With PBEsol's harmonic phonons, and in part a learned potential's expansion of a structure that it relaxed and DFT didn't, we obtain for K3InBr3Cl [Pm-3m, No. 221] a zero-point renormalization of the band gap of -116 meV, a band gap shift ΔEg at 300 K with respect to the static-lattice value of -412 meV and a temperature coefficient of the band gap near 300 K of -1.113 meV/K.